First-principles data

Q: What does LDA give for RbAuF6 in R-3 (remark: doubtful: it includes the strain energy of another functional's geometry)?
A: The E_f is -1.69 eV per atom.

Q: What does PET-OMat-S (machine-learned potential) give for Pt2CuIn in Pmmm?
A: The B0 is 168 GPa.